Computed values

[HLE17] BaHOBr in Pnma, orthorhombic, (010) slab, 6.5 Å slab: conduction band minimum below the vacuum level = 1.74 eV